Pb3Sn2Se2Te3 (R3m); DFT (PBEsol); bulk modulus 49 GPa
YNi3Cu2 (P6/mmm); hybrid DFT (HSE06); bulk modulus 136 GPa
AlMo7 (P4/mmm); EAM (force field); bulk modulus 209 GPa
YScPt4Al2 (P-6m2); PET-OMat-S (machine-learned potential); bulk modulus 134 GPa
Cs2PtF4Cl2 (I4/mmm); DFT (PBEsol); bulk modulus 13 GPa
CsBrCl2 (R-3m); vdW-DF-cx; bulk modulus 13 GPa
Nb2PbC (P63/mmc); hybrid DFT (HSE06); bulk modulus 165 GPa
Pb2Ga2O5 (Ima2); MACE-MPA-0+D3(BJ) (machine-learned potential); bulk modulus 109 GPa